Simulation summary

[BEEF-vdW on rev-vdW-DF2 geometries] (111) face of bare copper, ordered monolayer of the carboxylic acid C7H6O2 (R-COOH → RCOO* + ½ H2, R = phenyl) (remark: not checked against measurements; a small difference, which magnifies errors): differential reaction energy per molecule from 3.64 to 4.55 molecules/nm² (negative = favorable) = -0.9 eV, differential reaction energy per molecule from 4.55 to 5.21 molecules/nm² (negative = favorable) = 2.0 eV
[optB88-vdW//rev-vdW-DF2] the reaction COOH* → CO* + OH* on Mo/Si-terminated tetragonal MoSi2(110) (remark: not checked against measurements): reaction energy for separately adsorbed reactants and products = -1.29 eV
[LDA on r2SCAN geometries] ScN in Fm-3m, slip by 1/2[1-10] on (111) (remark: not checked against measurements): unstable stacking fault energy γ_usf with relaxation only normal to the slip plane = 2946 mJ/m²
[HSE06] low quartz (SiO2), S dopant on an O site (S_O), charge +1, spin 1/2, about C1 symmetry, nucleus: S with 2 Si at 2.17 to 2.18 Å, part of the defect and with the most spin (remark: the isotropic part lacks core polarization): sulfur-33 hyperfine interaction principal value closest to zero = -56.5 MHz, ³³S HFC tensor principal component (intermediate in magnitude) = -58.4 MHz, ³³S A-tensor eigenvalue with the largest absolute value = 192 MHz
[HISS] a-InGaZnO4:O_i, at a site where it rests at charge 0 as a peroxide ion, with O bonded to Ga at 2.00 Å, Zn at 2.28 Å, and O bonded to Ga at 1.93 Å, Zn at 2.14 Å, In at 2.43 Å (remark: a learned potential made the glass; not checked against measurements, and a related check on crystals missed; a single hole may be bound too weakly; one site in one model; includes a lasting rearrangement of the glass; a lower form of another sort isn't counted): effective correlation energy U = -1.54 eV
[optB88-vdW on rev-vdW-DF2 geometries] bare (111)-oriented Cu2O surface, ordered monolayer of the alcohol C10H5F17O (R-OH → RO* + H*, R = 1H,1H,2H,2H-perfluorodecyl, H* on a surface anion), 1.61 molecules/nm², 1 per cell (remark: this kind of calculation missed its lab check; such changes were mostly too negative; a non-stoichiometric surface may be more stable; protons moved, so the layer isn't quite the equation's product; includes a rearrangement of the surface; the reference surface relaxed to a lower form): ΔΦ (vacuum level shift, no band bending) = -1.04 eV
[r²SCAN] initially clean asymmetric-dimer Si(100)-p(2×2) with HCl added to a coverage of 3.4 × 10¹⁴ cm⁻², recoil ejection of Cl from the surface, Cl knocked outward at 0° to the surface normal, no atom higher, 1 Cl-Si bond to the substrate, 1.18 nm² supercell at 0 K (remark: this method missed its lab check on differences between elements' cohesive energies): unrelaxed removal energy of neutral Cl (all atoms fixed) = 4.12 eV
[scalar-relativistic Hartree-Fock] Ne + Ba system (two neutral atoms in free space), lowest electronic state found, relative to the separated-atom limit (remark: not checked against measurements): two-body interaction energy at 2 Å separation = 2.770 eV, two-body interaction energy at 2.2 Å separation = 1.413 eV, two-body interaction energy at 2.4 Å separation = 0.778 eV, two-body interaction energy at 2.6 Å separation = 0.483 eV, two-body interaction energy at 2.8 Å separation = 0.337 eV, two-body interaction energy at 3 Å separation = 0.254 eV
[optB88-vdW//rev-vdW-DF2] bond scission of adsorbed SiH2F2 that gives SiH2F* and F* on molybdenum (321) (remark: the same calculation in rev-vdW-DF2 missed its lab check; it probably has a faster way to split; further bonds break past the saddle): E_TS − E_IS, with the adsorbed reactant as initial state = 0.38 eV, E_a,app (from the gas-phase reactant) = -1.53 eV
[HSE06] anatase TiO2, N–N complex (N_O–N_O), minimum-energy configuration at every charge state (remark: an unsure charge correction; not checked against measurements): shift of the defect formation energy on +1.5% hydrostatic volume change, q = +4, Fermi level pinned at the valence band maximum = -373 meV, strain-induced shift in formation energy under +2% in-plane biaxial strain on (001), q = +4, E_F = E_VBM = -577 meV, change in defect formation energy at +1% strain under uniaxial stress along [100] for charge state +4, most favorable orientation, Fermi level at the VBM = -103 meV
[rev-vdW-DF2] a 3-layer stack of MoSe2 in AbA BcB CbC stacking, sites lettered from the bottom, anions in capitals (remark: not checked against measurements): interlayer gap d between layers 1 and 2 from the bottom, measured between facing atomic planes = 3.158 Å, interlayer gap d between layers 2 and 3 from the bottom, measured between facing atomic planes = 3.165 Å
[r²SCAN] GSFE-curve midpoint (u/b = 0.5, b = 1/6[11-2]) on (111) in random fcc Ag0.917Cu0.083, no solute redistribution (remark: rough): expansion normal to the fault plane = 0.08 Å
[r2SCAN+rVV10] H-Ge(111) surface with each top Ge atom singly terminated, etch step F2(g) → F (on the site's neighbour Ge and a further Ge) + F (on the site's own Ge), with the surface's Ge-Ge parted (the first reaction of F2 near the Ge-Ge back bond of (*Ge)3GeF), A_cell = 1.25 nm² (remark: its k-points omit Γ, so the gap may be too wide): highest occupied level of the slab relative to the vacuum level before reaction = -4.99 eV, pre-reaction lowest unoccupied energy level of the slab with respect to vacuum = -3.51 eV
[r2SCAN+rVV10] tetragonal (P42/nmc) HfO2 co-doped with 6.25 at.% La and 3.12 at.% Mo (cation basis), fully relaxed, single Hf29La2MoO64 SQS (remark: this method missed its lab check; the tetragonal cell is distorted, and is tetragonal only on average): average low-frequency dielectric constant at constant strain = 35.3, lowest principal static dielectric constant at constant strain = 22.6, second-largest principal static permittivity at constant strain = 36.2, largest principal static relative permittivity ε^S = 47.2
[ωB97M-V//ωB97X-D3(BJ)] gaseous BEt, name: ethylboron (remark: not checked against measurements): adiabatic ionisation energy to the rearranged cation = 8.51 eV
[r2SCAN ΔSCF on r2SCAN+rVV10 geometries] a-HfO2 (6.7 OH/nm²), C atom (in C11H24HfN3; bonded to 3 H and N; one of 6 alike) of reacted HfCp(NMe2)3 (split into C9H17HfN2 (on O) and C2H7N (with H from the slab, with no bond to the surface)), at a coverage of 0.84/nm² (remark: its lab check passed, but had no case like this; one small patch, and a learned potential made the glass; other products may be lower): C 1s core-electron binding energy (CEBE) from the adsorbate-free substrate's vacuum level on a scale anchored to one measured line = 289.35 eV
[r2SCAN + T-matrix and Boltzmann transport] 4H-SiC in P6_3mc, hexagonal, Co dopant on a C site (Co_C), 4H phase, k site of the C sublattice, net charge +1, off-center relaxation of Co to a vacancy–interstitial-type geometry, N_def = 1 x 10^20 cm^-3, no phonon scattering by free electrons or holes (remark: this method missed its lab check on dopants that give free carriers): average phonon-defect scattering rate at 2 THz due to the mass difference only = 0.22 ns⁻¹, average phonon-defect scattering rate at 3 THz due to the mass difference only = 1.3 ns⁻¹, average phonon-defect scattering rate at 4 THz due to the mass difference only = 5.6 ns⁻¹, average phonon-defect scattering rate at 6 THz due to the mass difference only = 77 ns⁻¹, average phonon-defect scattering rate at 8 THz due to the mass difference only = 130 ns⁻¹, average phonon-defect scattering rate at 12 THz due to the mass difference only = 53 ns⁻¹
[r²SCAN] amorphous In-Ga-Zn oxide (In:Ga:Zn = 10:1:1), In atom (bonded to 7 O; 3.99 Å from the defect) at interstitial H (charge +1; as a hydroxyl; nearest metals Zn at 2.2 Å, In at 2.6 Å, In at 2.7 Å, In at 2.8 Å and In at 2.9 Å) (remark: not checked against measurements; a learned potential made the glass; without the cell's charged background, about 0.2 eV higher per unit of positive charge; with the core hole its sign may differ): initial-state In 1s core-level shift (CLS) from the mean In binding energy in the defect-free film = 0.03 eV, defect-induced initial-state shift in the In 1s binding energy of the same atom = -0.02 eV
[r²SCAN] InGaZnO4:W (R3m, 11.1% substitution on the In site, [W] = 1.4×10²¹ cm⁻³), host crystal with unmixed Ga and Zn layers at its undoped r2SCAN lattice constants, regularly spaced neutral dopants on sites with mirror symmetry only, without spin-orbit effects (remark: not checked against measurements; its carriers are neither clearly free nor bound): electron–dopant scattering potential (rms matrix element × cell volume) for states 0.73 Å⁻¹ apart and 1.51 eV from the band edge = 37 eV Å³
[TASK on r2SCAN geometries] Al-substituted SiGe (F-43m, 3.12% Al occupancy on the Si site, 7.3×10²⁰ cm⁻³), chemically ordered alloy, periodic neutral impurities, r2SCAN lattice of the undoped host, spin-orbit coupling neglected (remark: the same calculation in HSE06 missed its lab check): hole conductivity effective mass = 0.298 m_0, unscreened plasma frequency = 1.84 eV
[ωB97X-D3(BJ)] gaseous RuF5⁻, quintet, anion of: ruthenium pentafluoride (remark: a ground state's spin is unsure): zero-point energy = 0.268 eV, lowest harmonic frequency = 94 cm⁻¹, ω_max (harmonic) = 630 cm⁻¹
[HSE06 ΔSCF on r2SCAN geometries] amorphous indium zinc oxide with an atomic In:Zn ratio of 2:1, O atom (neighbours Zn at 2.01 Å (which has 4 O), In at 2.11 Å (5 O), In at 2.11 Å (6 O); 2.48 Å from the defect) at an O vacancy holding one H (charge -1; as H on metal; the missing O was bonded to 3 In and 1 Zn; nearest metals Zn at 1.8 Å, In at 1.8 Å, In at 2.2 Å, Zn at 2.9 Å and In at 3.2 Å) (remark: not checked against measurements; a learned potential made the glass; it may ionize in a larger cell; metals trap two of the electrons, and in HSE06 such forms are almost never as stable as charge +1; without the cell's charged background, about 0.2 eV higher per unit of positive charge): O 1s binding energy relative to the average for oxygen in the defect-free film = -0.87 eV
[harmonic transition-state theory on optB88-vdW//rev-vdW-DF2] fragmentation of surface-bound MoO(NH3) into surface-bound MoO and NH3 on the (001) face of beta-Mo2N terminated by molybdenum and nitrogen (remark: the same calculation in rev-vdW-DF2 missed its lab check on barriers; the program warned about an electronic state): log10 of the reverse rate coefficient in s⁻¹ per surface site at 300 °C, for unit coverages of the reacting species = 5.0
[ωB97X-D3(BJ)] gaseous Si2Br6, name: hexabromodisilane: Hirshfeld net atomic charge on each bromine = -0.06 e, Hirshfeld net atomic charge on each silicon = 0.17 e
[ωB97M-V//PBE0-D3(BJ)] gas-phase reaction [GaMe2(vinyl)]2 → 2 GaMe2(vinyl) (remark: not checked against measurements): dissociation enthalpy at 298 K = 61.6 kJ/mol, Gibbs free energy change of the reaction at 298 K and 1 bar = -3 kJ/mol, Gibbs free energy change of the reaction at 500 K and 1 bar = -45 kJ/mol, Gibbs free energy change of the reaction at 700 K and 1 bar = -85 kJ/mol
[detailed balance with unit sticking on rev-vdW-DF2] BH2OC(CH3)(CHC(CH3)(O))* on Ru(0001) (remark: this method missed its lab check on binding energies): desorption rate constant at 200 °C, log10(k/s⁻¹) = -10.3, desorption rate constant at 300 °C, log10(k/s⁻¹) = -5.0, desorption rate constant at 400 °C, log10(k/s⁻¹) = -1.4
[optB88-vdW//r2SCAN+rVV10] amorphous WO3 with 4.1 × 10¹⁴ OH/cm² (model of W native oxide), reaction O-H* + MoO2Cl2 → O-MoO2Cl* + HCl, in-plane cell area 1.46 nm² (remark: r2SCAN+rVV10 missed its lab check on barriers; a lower path may exist; one patch of a glass that a learned potential made; other bonds change too): activation barrier relative to the adsorbed state = 0.48 eV, ΔE‡ relative to the separated reactants = -0.28 eV
[HSE06 on r2SCAN+rVV10 geometries] substrate-free Hf0.5Zr0.5O2 film 3 cation layers thick, cut parallel to the (110) plane of the tetragonal P42/nmc crystal, bare slab with cations ordered in alternating Hf and Zr planes, Miller indices for a 3.6 × 3.6 × 5.2 Å cell (remark: not checked against measurements; the film left that phase as it relaxed, and what it became depends on the search; the k-mesh can miss a band edge): ionization energy averaged over both surfaces = 8.27 eV, χ (mean of both faces) = 2.77 eV, calculated band gap (counting any surface states) = 5.5 eV
[HSE06 (relaxed in HSE06)] fluorine substituting for oxygen in amorphous indium gallium zinc oxide (In:Ga:Zn = 2:1:2), O site with d(O–Ga) = 1.82 Å and d(O–In) = 2.17, 2.27, 2.31 Å in the defect-free cell (remark: a learned potential made the glass; not checked against measurements; one site in one model): reaction energy ΔE for V_O (charge 0) + ½F2 → filled site (charge +1) with E_F at the conduction band minimum (negative if favourable) = -4.29 eV, reaction energy ΔE for V_O (charge +2) + ½F2 → filled site (charge +1) with E_F at the conduction band minimum (negative if favourable) = -4.36 eV
[PBEsol] wurtzite Ga0.75Sc0.25N with Gd on 12.5% of the cation sites, stress-free, one quasi-random Ga30Sc12Gd6N48 cell (remark: not checked against measurements): clamped static relative permittivity perpendicular to the c axis = 11.90, clamped static relative permittivity along the c axis = 16.00
[LDA] rutile TiO2 with 1 Zr for Ti in 8 formula units, (110) film at -2% biaxial strain, space group Imm2, the ideal rutile cell's axes a ≤ b, single domain at 0 K and fixed strain (remark: the same calculation in r2SCAN+rVV10 missed its lab check; for one orientation of the dopants; the cell is polar, so this may be a frozen ferroelectric's response; undoped rutile TiO2 comes out much too soft): ⟨ε_s⟩ = 91.6, out-of-plane static κ = 113, static relative permittivity along the a axis = 92.3, static κ along the b axis = 92.3, static dielectric constant along c = 90.2
[r²SCAN] amorphous ZrB2 with one added Rh atom, largest-void insertion with ionic relaxation, mean of the per-site values (remark: a learned potential made the glass): Bader partial charge of rhodium at the transition state of the lowest-activation-energy hop = -0.83 e, atoms-in-molecules (AIM) volume of Rh at the saddle of the easiest diffusion jump = 17.9 Å^3, local moment on the Rh atom at the top of the lowest migration barrier = 0.0 Bohr magnetons, NN distance of Rh (saddle point, lowest-barrier hop) = 2.06 Å